DFT results

compound & space group & theory & directionally averaged hole effective mass (harmonic mean) [m₀] \\
\hline
SrAl2TiO6 & P4/mmm, #123 & DFT (PBEsol) & 0.620 \\